We ran HSE06 on an As dangling bond (backed by two Ga and one Al) with Se in place of the As near the interface of Al2O3 on As-terminated GaAs(001) (1.0 Å into the GaAs from interface 2, the lower As-terminated (001) face of GaAs against Al2O3) (remark: one site in one model; shallow levels aren't counted) and found that its charge state stable throughout the band gap of GaAs is 0.00 e.